When Hf on Zr's site next to Ta on Zr's site in monoclinic ZrO2 (space group P21/c) (charge 0, spin 1/2, about C1 symmetry, nucleus: Hf with 7 O at 2.05 to 2.26 Å, part of the defect, 3.45 Å from the atom with the most spin) is calculated with DFT-HSE06 (remark: hardly checked against measurements for such a metal; the isotropic part lacks core polarization), the A_iso(¹⁷⁷Hf) is 0.95 MHz and the axial part (A∥ − A_iso)/2 of the ¹⁷⁷Hf hyperfine tensor is -0.09 MHz. We ran r2SCAN+rVV10 on the reaction Si-C + HCl → Si-Cl + H-C of one molecule with one Si-C bond in amorphous SiOCN with 11% H (modelled as Si40O40N18C10H14) (at one 1.88 Å bond picked as typical, with the attacked Si bonded to 2 O, 1 N and 1 C, and the leaving C to 4 Si at angles of 105°, 111° and 122° to the bond) (remark: the glass is a bond-switching model) and found that its zero-point correction ΔE_ZPE for the intact molecule adjacent to the bond before reaction (vs. isolated molecule and pristine glass) is 0.05 eV and its zero-point energy correction to the reaction energy (relative to the free gas and the empty glass) is 0.18 eV. When Al on Y's site next to Hf on Y's site in cubic Y2O3 (space group Ia-3) (charge -1, C1 symmetry, atom: the defect's Al, with 2 O as neighbours) is calculated with DFT-r2SCAN, the O–Al–O bond angle is 111 deg. When a substitutional Mo impurity at the In site paired with an O interstitial in cubic indium sesquioxide (charge 0, C1 symmetry, local vibrational mode: the 2nd highest of 6) is calculated with HSE06 at r2SCAN's lattice (remark: its lab check passed, but had no case like this), the harmonic vibrational frequency is 713 cm^-1. We ran r2SCAN+rVV10 on the reaction GaEt3 → GaEt2* + Et* (dissociative adsorption) on bare monoclinic HfO2(-111) (1.31 nm² cell) and found that its q_Bader of the reacting Hf atom at the TS is 2.67 e, its q_Bader of the reacting O atom at the TS is -1.34 e, its q_Bader of the reacting Ga atom at the TS is 1.40 e and its q_Bader of the reacting C atom at the TS is -0.54 e. When a substitutional Sc impurity at the Ge site in cristobalite-like germanium diselenide (space group I-42d, tetragonal) is calculated with r2SCAN+rVV10 with HSE06 band edges (remark: this method missed its lab check), the highest thermodynamically stable charge state is 1 e and the lower end of the stable charge-state range is -1 e. We ran HSE06 on r2SCAN geometries on SiC (polytype 3C, space group F-43m, dopant Tl, Si-site dopant occupancy 3.12%, concentration 1.5×10²¹ cm⁻³) (periodic charge-neutral doping, pristine r2SCAN lattice constants, SOC not included) (remark: not checked against measurements) and found that its theoretical band gap of the pristine host is 2.223 eV. We ran r2SCAN on HSE06 geometries on a substitutional Zr impurity at the Al site paired with a N interstitial in wurtzite aluminum nitride (space group P6_3mc, hexagonal) (charge -1, spin 1/2, about C1 symmetry, nucleus: N with 4 Al at 1.82 to 1.96 Å, 4.5 Å from the atom with the most spin) (remark: this charge is never the stable one; in a test radical the isotropic part was over 25% off the all-electron value) and found that its isotropic part of the nitrogen-14 hyperfine tensor is 17.1 MHz and its ¹⁴N anisotropic hyperfine constant b (A∥ = a + 2b) is 3.31 MHz. When an In atom (bonded to 5 O; 3.08 Å from the defect) at interstitial H (charge -1; as a hydroxyl; nearest metals Zn at 2.4 Å, Zn at 2.5 Å, Zn at 2.8 Å, Zn at 2.8 Å and Zn at 2.8 Å) in a-InZnO (In:Zn = 1:1) is calculated with DFT-r2SCAN (remark: not checked against measurements; a learned potential made the glass; it may ionize in a larger cell; metals trap two of the electrons, and in HSE06 such forms are almost never as stable as charge +1; without the cell's charged background, about 0.2 eV higher per unit of positive charge; with the core hole its sign may differ), the initial-state ΔBE(In 1s) vs. the In mean in the defect-free film is -0.02 eV and the initial-state contribution to the In 1s binding energy shift, referenced to the same atom with no defect present is 0.01 eV. We ran transition-state theory on r2SCAN+rVV10 on the reaction Al(CH3)2* → AlCH3* + CH3* (decomposition of an adsorbed fragment; the group's CH3 moves to a surface In atom that is bonded to its site, and its Al atom bonds to a surface As atom that is two bonds from its site) at two bonded surface atoms (In-CH3 and As-Al(CH3)2) on otherwise adsorbate-free InAs(110) surface (1.57 nm² supercell) (remark: this method missed its lab check on barriers; the surface rearranged as it relaxed) and found that its decadic logarithm of the kinetic constant in 1/s from the starting configuration of the reaction path at 400 °C is 6.0, its decadic logarithm of the kinetic constant in 1/s from the starting configuration of the reaction path at 550 °C is 7.2 and its decadic logarithm of the kinetic constant in 1/s from the starting configuration of the reaction path at 700 °C is 8.0. When the gas-phase dissociative electron attachment e⁻ + IrCp(vtms)(CO) → Ir(vtms)(CO) + Cp⁻ (vtms: vinyltrimethylsilane) is calculated with ωB97M-V//ωB97X-D3(BJ) (remark: not checked against measurements), the thermodynamic threshold energy at 0 K is 2.24 eV. We ran DFT-PBEsol on B diffusion along the coincidence interface of Rh(111) with TiN(001) (matched at 16:11 surface cells, rotated by 4.3°, TiN strained by 2.4% and -0.8%) (remark: the same calculation in r2SCAN missed its lab check; an idealized interface) and found that its B interstitial migration barrier along [-101] is 2.11 eV and its B interstitial migration barrier along [1-21] is 2.11 eV. We ran DFT-r2SCAN on amorphous HfO2 with one added Pd atom (Fermi level at the middle of the band gap) (remark: not checked against measurements; a learned potential made the glass) and found that its ground-state charge state is 0.00 e. We ran DD-PBE0 on HSE06 geometries on Ga at a substitutional site paired with Mn in an interstitial position in diamond cubic silicon (space group Fd-3m, cubic) (charge +1, spin 5/2, about C3v symmetry, nucleus: Mn with 1 Ga at 2.47 Å and 9 Si at 2.52 to 2.82 Å, part of the defect and with the most spin) (remark: not checked against measurements) and found that its ⁵⁵Mn NQCC (eQV_zz/h) is -13.8 MHz. We ran ωB97X-D3(BJ) on the gas-phase ligand-exchange reaction MoO2Br2 + TiCl4 → MoO2BrCl + TiBrCl3 and found that its molar entropy of the transition structure for elementary step 2 of 2 on the singlet PES relative to the separated reactants (298 K, 1 bar) is -171.9 J/(mol K) and its zero-point vibrational energy (ZPVE) of the transition state relative to the separated reactants for singlet step 2 of 2 is 1.8 kJ mol⁻¹. When SiH2Cl2(a) → SiHCl2(a) + H(a) on Si-terminated TaSi2(10-12) predosed to a coverage of 15.7 F atoms/nm² (supercell area of 1.53 nm²) is calculated with harmonic transition-state theory on RPBE//rev-vdW-DF2 (remark: the surface itself rearranges; the layer rearranges into a lower form than its reference; it may split as it lands; the layer has a lower arrangement that the search missed; counts from the reactant's rearranged layer; the search may have missed a lower arrangement of the layer; may include a further rebuilding of the surface; the reactant is unbound in this method, so this means little), the log₁₀ of the forward rate constant kf (s⁻¹) at 200 °C is -13.4, the log₁₀ of the forward rate constant kf (s⁻¹) at 300 °C is -9.0 and the log₁₀ of the forward rate constant kf (s⁻¹) at 400 °C is -5.9. We ran HSE06 on r2SCAN+rVV10 geometries on Ca/Ge co-substituted GaN in the layered hexagonal phase, kept flat, with cation-site fractions of 4.17% and 4.17%, respectively (relaxed lattice parameters and positions (zero stress), one Ga44Ca2Ge2N48 SQS, no configurational averaging) (remark: not checked against measurements) and found that its energy relative to the wurtzite phase is 467.2 meV per formula unit. We ran DFT-r2SCAN on an O atom (bonded to 1 In and 2 Ga; 2.70 Å from the defect) at an O vacancy (charge 0; the missing O was bonded to 4 In; nearest metals In at 2.0 Å, In at 2.1 Å, In at 2.2 Å, In at 2.6 Å and Ga at 3.5 Å) in non-crystalline In–Ga–Zn oxide with [In]:[Ga]:[Zn] = 3:1:2 (remark: such values missed their lab check; a learned potential made the glass; includes a lasting rearrangement of the glass) and found that its oxygen-17 quadrupolar coupling C_Q is 5.41 MHz and its asymmetry parameter η of the electric field gradient tensor is 0.13. When an N atom (bonded to 2 C and Zr; N-C 1.45 Å, N-Zr 2.06 Å) of intact adsorbed Zr(NEtMe)4 on pristine Cu(111) (coverage 0.67 × 10¹⁴ cm⁻²) is calculated with RPBE ΔSCF on r2SCAN+rVV10 geometries (remark: its lab check passed, but had no case like this), the N 1s core-level binding energy (CLBE, Fermi-level reference, aligned to one measured peak) is 397.86 eV. When SiH2I2 adsorbed on Si-terminated IrSi(011) (axes b < a < c) precovered with 7.6 Si per nm² (1.57 nm² cell) is calculated with rev-vdW-DF2 (remark: this method missed its lab check on clean surfaces), the adsorption energy (negative values indicate binding) is -0.61 eV. When the Sn(OH)3-OSn(OH)2CH3 cluster (model of a Sn-oxo resist) undergoing Sn-O bond cleavage by HF2⁻ in aqueous solution (3 additional explicit waters, etchant concentration 1 mol/L, via initial coordination of the entering group to the metal) is calculated with ωB97M-V/SMD//B3LYP-D4 (remark: this method missed its lab check; includes the metal's uptake of water; the metal may hold too few waters; forms with a further bridge, which can be much lower, were left out), the ΔG of the reactant complex vs. separated reactants (25 °C) is -35.7 kJ mol⁻¹, the ΔG of TS1 for Sn-F bond formation at 25 °C with respect to the separate reactants is -17.2 kJ mol⁻¹, the Gibbs free energy of the first intermediate (bond intact, new non-water ligand on the metal) relative to the separated reactants at 25 °C is -78.9 kJ mol⁻¹, the Gibbs free energy of TS2 (Sn–F bond formation) relative to the separated reactants at 25 °C is -39.9 kJ mol⁻¹, the Gibbs free energy of the second intermediate (bond intact, new non-water ligand on the metal) relative to the separated reactants at 25 °C is -99.2 kJ mol⁻¹ and the G_rel of the 3rd TS (Sn-O bond-breaking step, T = 25 °C, zero at isolated reactants) is -56.4 kJ mol⁻¹. When W on Ga's site near the interface of amorphous Al2O3 on amorphous InGaZnO4 (0.6 Å into the amorphous InGaZnO4 from interface 2, at a site bonded to 5 O, Fermi level at the VBM of amorphous InGaZnO4, against bcc W and α-Ga) is calculated with HISS (remark: one site in one model; not converged with the cell's size; a hybrid's energy for a metal is a doubtful reference; not checked against measurements), the formation energy for a defect charge of 0 is 1.34 eV. We ran r2SCAN+rVV10 on acetic acid adsorbed on hydroxylated MgO(111), with 13.1 bridging OH per nm² (molecularly adsorbed at 1.09 per nm²) and found that its net Bader charge of the adsorbate is -0.10 e and its E_vac(after adsorption) − E_vac(before adsorption) is 0.79 eV. We ran DLPNO-CCSD(T)/CBS//B3LYP-D4 plus ωB97M-V/SMD solvation on the cleavage of the Si–Si bond in the Si cluster model SiH(SiH3)2-SiH3 by aqueous F⁻ (plus 4 explicit H2O, etchant conc. 1 M, proceeding associatively) (remark: this method missed its lab check) and found that its ΔG of the reactant complex vs. separated reactants (25 °C) is 30.8 kJ mol⁻¹, its ΔG of TS1 for Si-F bond formation at 25 °C with respect to the separate reactants is 69.9 kJ mol⁻¹, its free-energy difference at 25 °C (first intermediate, an adduct, minus separated reactants) is 63.0 kJ mol⁻¹, its ΔG(separated reactants → Int2) at 25 °C, with the bond cleaved and a new substituent on the central atom is 114.2 kJ mol⁻¹, its Gibbs free energy of intermediate 3 (bond cleaved, new group on the central atom) relative to the separated reactants at 25 °C is 121.0 kJ mol⁻¹ and its Gibbs free energy change at 25 °C from the separated reactants to transition state 4 (H-transfer step) is 124.1 kJ mol⁻¹. We ran PBEsol + harmonic transition-state theory on rescaled r2SCAN geometries and vibrations on O interstitial migration in cobalt disilicide (space group Fm-3m, cubic) (exposed to O2 at 1 bar, extrapolated from infinite dilution, ignoring compound formation) (remark: not checked against measurements; one saddle of the network is mostly a move of host atoms, with an assumed prefactor; one hop wasn't confirmed by a DFT saddle, so a barrier may be higher; beyond the dilute limit, so only a formal value) and found that its common logarithm of the permeability coefficient in atoms per metre per second at 100 °C is 18.1, its common logarithm of the permeability coefficient in atoms per metre per second at 400 °C is 18.2 and its common logarithm of the permeability coefficient in atoms per metre per second at 800 °C is 18.3. When a substitutional Gd impurity at the Al site in B3 aluminium phosphide is calculated with DFT-r2SCAN, the number of unpaired electrons outside 4f shells in charge state +1 is 1 and the number of unpaired electrons outside 4f shells in charge state 0 is 0.0. We ran DFT-r2SCAN on an In atom (bonded to 6 O; 3.24 Å from the defect) at an O vacancy holding two H (charge +2; as one H on metal and a hydroxyl; the missing O was bonded to 3 Ga; nearest metals Ga at 1.8 Å, Ga at 2.1 Å, Ga at 2.1 Å, Ga at 3.1 Å and Ga at 3.6 Å) in a-InGaO (In:Ga = 1:5) (remark: not checked against measurements; a learned potential made the glass; without the cell's charged background, about 0.2 eV higher per unit of positive charge; with the core hole its sign may differ) and found that its initial-state ΔBE(In 1s) vs. the In mean in the defect-free film is 0.26 eV and its initial-state contribution to the In 1s binding energy shift, referenced to the same atom with no defect present is 0.36 eV. When the formation of RhH(CH2CHCH2)(SH)(CO) from Rh(CH2CHCH2)(CO) and H2S by gas-phase oxidative addition is calculated with ωB97M-V//ωB97X-D3(BJ) (remark: this method missed its lab check on transition metals' reaction enthalpies), the enthalpy change of the reaction at 298 K is -89.2 kJ mol⁻¹, the molar Gibbs energy change on reaction at 100 °C and a pressure of 1 bar is -31.2 kJ mol⁻¹, the molar Gibbs energy change on reaction at 200 °C and a pressure of 1 bar is -15.7 kJ mol⁻¹, the molar Gibbs energy change on reaction at 300 °C and a pressure of 1 bar is -0.4 kJ mol⁻¹ and the molar Gibbs energy change on reaction at 400 °C and a pressure of 1 bar is 14.7 kJ mol⁻¹. When cleavage on the (0001) plane of MoSi2 (space group P6222) (C40 structure, cut between atomic planes 2.19 Å apart, with Mo and Si outermost on both sides) is calculated with DFT-r2SCAN (remark: not checked against measurements; treated as a metal, though r2SCAN gives it a small gap), the relaxed work of separation W_sep in the 1×1 surface cell (both surfaces combined) is 4.24 J/m^2, the rigid decohesion energy (sum over both surfaces, no relaxation) is 4.62 J/m^2, the σ_max of the rigid traction–separation curve is 35.6 GPa, the critical opening δc at peak cohesive stress is 0.5 angstrom and the unrelaxed cleavage energy per broken bond is 0.88 eV. We ran DFT-r2SCAN on an O vacancy with added NH near the interface of monoclinic HfO2(001) on amorphous SiO2 (2.0 Å into the amorphous SiO2 from interface 1) (remark: one site in one model; a metastable level in HSE06; the same calculation in HSE06 missed its lab check) and found that its trap energy above the monoclinic HfO2 valence band, +3/+2 transition is 1.28 eV and its trap energy above the monoclinic HfO2 valence band, +2/+1 transition is 0.73 eV. We ran RPBE on PtAl2 (space group Fm-3m) (fluorite-type structure, under a constant hydrostatic pressure of 8 GPa, in tension along [100], other stresses relaxed, stress and strain counted from the hydrostatic state) (remark: past the first instability in r2SCAN) and found that its true stress in tension at 25% strain is 19.8 GPa, its true stress in tension at 27.5% strain is 22.2 GPa, its true stress in tension at 30% strain is 24.7 GPa, its true stress in tension at 32.5% strain is 27.5 GPa, its true stress in tension at 35% strain is 30.1 GPa and its true stress in tension at 37.5% strain is 32.4 GPa. We ran DFT-r2SCAN on substitutional Re on the Ni site in amorphous Ni60Nb40 (sample mean, one value per site) (remark: not checked against measurements; a learned potential made the glass; only 2 sites gave a value) and found that its ΔE_sub, reference: bulk Re, bulk Ni is 0.71 eV.